NiAl (space group No. 221), point defect P_Al by r2SCAN → relaxation volume in a 216-site supercell -1.8 Å³, distance from the point-defect atom to the closest nickel atom 2.35 Å, Bader charge of the P defect atom -0.55 e
AlF* on Al-terminated Al₃Ta(110) by rev-vdW-DF2 (remark: this method missed its lab check) → chemisorption or physisorption energy (negative if bound) -1.27 eV, formation energy, ΔE_form, using solid Al, HF gas and H₂ gas as references -1.22 eV
amorphous Ta₂O₅ with 4.7 OH/nm², reaction O-[C5H13O2Si]* + HfCl4 → O-HfCl3* + [C5H13O2Si]Cl at a full inhibitor layer of trimethoxy(propyl)silane (bound by Si(nPr)(OMe)3 + H* → SiC5H13O2* + CH4O; 1.6 per nm²), A = 1.27 nm², P = 10 Pa by transition-state theory on HSE06-D3(BJ)//r2SCAN+rVV10 (remark: not checked against measurements; one patch of a glass that a learned potential made; the slab has a lower form; with estimated vibrations) → lg(r_net / s⁻¹) per site, competing pathways excluded, T = 150 °C -10.8, lg(r_net / s⁻¹) per site, competing pathways excluded, T = 250 °C -6.2, lg(r_net / s⁻¹) per site, competing pathways excluded, T = 350 °C -3.3
splitting of Si(OH)₃-OH at its Si-O bond by NH₂O⁻ dissolved in water, 3 added explicit waters, c(etchant) = 1 mol/L, along the associative path by r2SCAN-D4/SMD//B3LYP-D4 (remark: this method missed its lab check; the change with temperature is unreliable) → log10 of the per-bond transition state theory rate in s⁻¹ at 80 °C in 1 M etchant 1.9